DFT results

When the Si-N bond-breaking reaction in wet etching of silicon nitride (modeled as a Si(NHSiH₃)(NH₂)₂-NHSiH₃ cluster) by aqueous OH⁻ with N(CH₃)₄⁺ (3 additional explicit water molecules, 1 M preassociated etchant, associative pathway) is calculated with r2SCAN-D4/SMD//B3LYP-D4 (remark: this method missed its lab check; ωB97M-V's Si-N barriers are far below those from measured etch rates), the Gibbs free energy of activation ΔG‡ at 25 °C for the greatest climb from the reactants or any previously reached minimum is 49.5 kJ mol⁻¹ and the log10 k (Eyring, per bond, k in s⁻¹, 25 °C, 1 M preassociated etchant) is 4.1. When the aqueous cleavage of the Si-Si bond of Si(OH)3-Si(OH)3 (a cluster model of silicon) by water (3 further explicit waters, in pure water, associative path) is calculated with ωB97M-V/C-PCM//B3LYP-D4 (remark: this method missed its lab check), the Gibbs free energy of activation ΔG‡ at 25 °C for the greatest climb from the reactants or any previously reached minimum is 115.9 kJ mol⁻¹ and the log10 of the per-bond transition state theory rate in s⁻¹ at 25 °C in pure H2O is -7.5. When the reaction of H₃PO₄ with Ge(OH)₂F–OSiH₃ (model compound for oxidized SiGe) that cleaves the Ge–O linkage in aqueous solution (extra explicit waters: 3, etchant: 1 M, mechanism: associative, path: alternative to the lowest found) is calculated with LC-ωPBE-D3(BJ)/SMD//B3LYP-D4 (remark: this method missed its lab check), the Gibbs free energy of activation ΔG‡ at 25 °C for the greatest climb from the reactants or any previously reached minimum is 58.1 kJ mol⁻¹. When the aqueous oxidation of the Ge-H bond of GeH(GeH3)2-H (a cluster model of germanium) by Br2 (3 further explicit waters, etchant at 1 mol/L, one-step oxidation) is calculated with ωB97M-V/C-PCM//B3LYP-D4 (remark: this method missed its lab check; rough, as its top isn't a saddle; ωB97M-V's barriers for Ge and SiGe are far above those from measured etch rates), the Gibbs free energy of activation ΔG‡ at 25 °C for the greatest climb from the reactants or any previously reached minimum is 41.9 kJ mol⁻¹ and the log10 of the Eyring rate constant per bond (s⁻¹) at 25 °C and 1 M etchant is 5.4. We ran PBE0-D3(BJ)/SMD//B3LYP-D4 on aqueous OH⁻ attack on the Si-H bond in Si(CH₃)₃-H as a cluster model of hydrogen-rich SiC or SiCO (3 additional explicit H₂O, etchant at 1 mol L⁻¹, associative reaction path) (remark: this method missed its lab check) and found that its Gibbs free energy of activation ΔG‡ at 25 °C for the greatest climb from the reactants or any previously reached minimum is 85.9 kJ mol⁻¹ and its log10 of the Eyring rate constant per bond (s⁻¹) at 25 °C and 1 M etchant is -2.3. We ran ωB97M-V/C-PCM//B3LYP-D4 on the reaction of the OH⁻ anion with Si(OSiH₃)F₂–OSiH₃ (model compound for SiO₂) that cleaves the Si–O linkage in water (extra explicit waters: 6, etchant: 1 M, mechanism: associative, path: alternative to the lowest found) (remark: this method missed its lab check) and found that its Gibbs free energy of activation ΔG‡ at 25 °C for the greatest climb from the reactants or any previously reached minimum is 65.6 kJ mol⁻¹. When the breaking of the Si-N bond by F⁻(aq) in silicon nitride modeled as the cluster Si(NH₂)₂(OH)-NHSiH₃ (extra explicit waters: 4, etchant: 1 M, mechanism: associative, path: alternative to the lowest found) is calculated with LC-ωPBE-D3(BJ)/SMD//B3LYP-D4 (remark: this method missed its lab check; ωB97M-V's Si-N barriers are far below those from measured etch rates), the Gibbs free energy of activation ΔG‡ at 25 °C for the greatest climb from the reactants or any previously reached minimum is 83.4 kJ mol⁻¹. When Si–Si backbond rupture by NH₂O⁻ in an aqueous medium at a Si(111) site modeled as a Si(OH)-Si corner of a Si10 cage with H termination (3 additional explicit H₂O, etchant at 1 mol L⁻¹, associative reaction path) is calculated with ωB97M-V/C-PCM//B3LYP-D4 (remark: this method missed its lab check), the Gibbs free energy of activation ΔG‡ at 25 °C for the greatest climb from the reactants or any previously reached minimum is 42.7 kJ mol⁻¹ and the log10 of the Eyring rate constant per bond (s⁻¹) at 25 °C and 1 M etchant is 5.3. When the oxidation of the Si–Ge bond in the SiGe cluster model Si(OH)₃-GeH₃ by H₂SO₅ in aqueous solution (multi-step oxidation pathway, 3 extra explicit waters, 1 mol L⁻¹ pre-associated etchant) is calculated with LC-ωPBE-D3(BJ)/SMD//B3LYP-D4 (remark: this method missed its lab check; ωB97M-V's barriers for Ge and SiGe are far above those from measured etch rates), the Gibbs free energy of activation ΔG‡ at 25 °C for the greatest climb from the reactants or any previously reached minimum is 97.9 kJ mol⁻¹ and the log10 k (Eyring, per bond, k in s⁻¹, 25 °C, 1 M preassociated etchant) is -4.4. When the aqueous cleavage of the In-N bond of In(OH)2(H2O)-NH2 (a cluster model of InN) by H3PO4 (3 further explicit waters, etchant at 1 mol/L, an alternative to the lowest path found, a path on which the metal first binds the new group) is calculated with LC-ωPBE-D3(BJ)/SMD//B3LYP-D4 (remark: this method missed its lab check; the metal has fewer neighbors than in many solids, so may react far more easily than its film; the metal may hold too few waters; ωB97M-V's barriers on metals are below measured ones), the Gibbs free energy of activation ΔG‡ at 25 °C for the greatest climb from the reactants or any previously reached minimum is 67.7 kJ mol⁻¹. We ran r2SCAN-D4/SMD//B3LYP-D4 on HF-induced Si–C bond rupture in SiF₃-C(SiH₃)₃ (a molecular model of SiC or SiCO) in aqueous media (3 additional explicit H₂O, etchant at 1 mol L⁻¹, associative reaction path) (remark: this method missed its lab check) and found that its Gibbs free energy of activation ΔG‡ at 25 °C for the greatest climb from the reactants or any previously reached minimum is 119.3 kJ mol⁻¹ and its log10 of the Eyring rate constant per bond (s⁻¹) at 25 °C and 1 M etchant is -8.1. We ran LC-ωPBE-D3(BJ)/SMD//B3LYP-D4 on the aqueous hydrolysis of the Si-O bond of the silicon cluster model SiH₂(SiH₃)-OH (associative pathway in pure water, 3 extra explicit H2O) (remark: this method missed its lab check) and found that its Gibbs free energy of activation ΔG‡ at 25 °C for the greatest climb from the reactants or any previously reached minimum is 92.8 kJ mol⁻¹ and its log10 of the per-bond transition state theory rate in s⁻¹ at 25 °C in pure H2O is -3.5.